1. CoSi2 (Fm-3m), lithium impurity atoms dissolved, rich limits set by the pure elements or spontaneous vacancies, ignoring other compounds: PBEsol on r²SCAN geometries (remark: not checked against measurements) equilibrium interstitial diffusion activation energy Q in the Co-rich limit, measured from its lowest-energy site 2.60 eV, equilibrium interstitial diffusion activation energy Q in the Si-rich limit, measured from its lowest-energy site 2.60 eV
2. Ti5Si3 (P63/mcm), dissolved Mo, rich limits set by the pure elements or spontaneous vacancies, ignoring other compounds: optB86b-vdW on r²SCAN geometries (remark: not checked against measurements; a lower, disordered structure isn't counted; this route is in doubt) equilibrium interstitial diffusion activation energy Q in the Ti-rich limit, measured from its lowest-energy site 2.75 eV, equilibrium interstitial diffusion activation energy Q in the Si-rich limit, measured from its lowest-energy site 3.99 eV
3. WN (Pm-3m), dissolved Au, rich limits set by the pure elements or spontaneous vacancies, ignoring other compounds: PBEsol on r²SCAN geometries (remark: not checked against measurements) equilibrium interstitial diffusion activation energy Q in the W-rich limit, measured from its lowest-energy site 4.38 eV, equilibrium interstitial diffusion activation energy Q in the N-rich limit, measured from its lowest-energy site 4.68 eV
4. NZr (Fm-3m), cobalt impurity atoms dissolved, rich limits set by the pure elements or spontaneous vacancies, ignoring other compounds: DFT (r2SCAN) (remark: not checked against measurements) equilibrium interstitial diffusion activation energy Q in the Zr-rich limit, measured from its lowest-energy site 4.47 eV, equilibrium interstitial diffusion activation energy Q in the N-rich limit, measured from its lowest-energy site 5.46 eV
5. Ti2N (P42/mnm), dissolved Ni, rich limits set by the pure elements or spontaneous vacancies, ignoring other compounds: optB86b-vdW on r²SCAN geometries (remark: not checked against measurements) equilibrium interstitial diffusion activation energy Q in the Ti-rich limit, measured from its lowest-energy site 0.88 eV, equilibrium interstitial diffusion activation energy Q in the N-rich limit, measured from its lowest-energy site 2.46 eV
6. Si2Ti (Fddd), magnesium impurity atoms dissolved, rich limits set by the pure elements or spontaneous vacancies, ignoring other compounds: DFT (r2SCAN) (remark: not checked against measurements; a lower, disordered structure isn't counted; this route is in doubt) equilibrium interstitial diffusion activation energy Q in the Ti-rich limit, measured from its lowest-energy site 3.49 eV, equilibrium interstitial diffusion activation energy Q in the Si-rich limit, measured from its lowest-energy site 2.79 eV
7. TaC (Fm-3m), dissolved Ti, rich limits set by the pure elements or spontaneous vacancies, ignoring other compounds: PBEsol on r²SCAN geometries (remark: not checked against measurements) equilibrium interstitial diffusion activation energy Q in the Ta-rich limit, measured from its lowest-energy site 11.48 eV, equilibrium interstitial diffusion activation energy Q in the C-rich limit, measured from its lowest-energy site 11.91 eV
8. HfN (Fm-3m), sodium impurity atoms dissolved, rich limits set by the pure elements or spontaneous vacancies, ignoring other compounds: optB86b-vdW on r²SCAN geometries (remark: not checked against measurements) equilibrium interstitial diffusion activation energy Q in the Hf-rich limit, measured from its lowest-energy site 9.73 eV, equilibrium interstitial diffusion activation energy Q in the N-rich limit, measured from its lowest-energy site 11.39 eV
9. W2C (P-31m), dissolved Ru, rich limits set by the pure elements or spontaneous vacancies, ignoring other compounds: optB86b-vdW on r²SCAN geometries (remark: not checked against measurements) equilibrium interstitial diffusion activation energy Q in the W-rich limit, measured from its lowest-energy site 4.99 eV, equilibrium interstitial diffusion activation energy Q in the C-rich limit, measured from its lowest-energy site 5.07 eV
10. CW (P-6m2), lithium impurity atoms dissolved, rich limits set by the pure elements or spontaneous vacancies, ignoring other compounds: DFT (r2SCAN) (remark: not checked against measurements) equilibrium interstitial diffusion activation energy Q in the W-rich limit, measured from its lowest-energy site 5.45 eV, equilibrium interstitial diffusion activation energy Q in the C-rich limit, measured from its lowest-energy site 5.45 eV
11. NTi (Fm-3m), sodium impurity atoms dissolved, rich limits set by the pure elements or spontaneous vacancies, ignoring other compounds: optB86b-vdW on r²SCAN geometries (remark: not checked against measurements) equilibrium interstitial diffusion activation energy Q in the Ti-rich limit, measured from its lowest-energy site 8.29 eV, equilibrium interstitial diffusion activation energy Q in the N-rich limit, measured from its lowest-energy site 10.80 eV
12. CZr (Fm-3m), ruthenium impurity atoms dissolved, rich limits set by the pure elements or spontaneous vacancies, ignoring other compounds: optB86b-vdW on r²SCAN geometries (remark: not checked against measurements) equilibrium interstitial diffusion activation energy Q in the Zr-rich limit, measured from its lowest-energy site 4.98 eV, equilibrium interstitial diffusion activation energy Q in the C-rich limit, measured from its lowest-energy site 6.16 eV
13. Ta (P42/mnm), ruthenium impurity atoms dissolved: PBEsol on r²SCAN geometries (remark: the same calculation in r2SCAN missed its lab check) equilibrium interstitial diffusion activation energy Q, measured from its lowest-energy site 4.36 eV
14. Ti (P63/mmc), dissolved Ag: optB86b-vdW on r²SCAN geometries (remark: the same calculation in r2SCAN missed its lab check) equilibrium interstitial diffusion activation energy Q, measured from its lowest-energy site 3.03 eV
15. WSi2 (I4/mmm), dissolved Co, rich limits set by the pure elements or spontaneous vacancies, ignoring other compounds: RPBE on r²SCAN geometries (remark: not checked against measurements; may not be converged with the cell's size; the lone guest isn't fully relaxed; this route is in doubt) equilibrium interstitial diffusion activation energy Q in the W-rich limit, measured from its lowest-energy site 4.41 eV, equilibrium interstitial diffusion activation energy Q in the Si-rich limit, measured from its lowest-energy site 5.14 eV
16. MoSi2 (I4/mmm), titanium impurity atoms dissolved, rich limits set by the pure elements or spontaneous vacancies, ignoring other compounds: RPBE on r²SCAN geometries (remark: not checked against measurements; may not be converged with the cell's size; this route is in doubt) equilibrium interstitial diffusion activation energy Q in the Mo-rich limit, measured from its lowest-energy site 6.46 eV, equilibrium interstitial diffusion activation energy Q in the Si-rich limit, measured from its lowest-energy site 7.71 eV